[DFT (r2SCAN)] tetragonal Ga2Ag6La (space group P4/mmm): theoretical E_g = 0.00 eV
[strained cells' stresses (r2SCAN+rVV10)] tetragonal ThOTe (space group P4/nmm): longitudinal elastic constant c_l (input to AMSET) = 158 GPa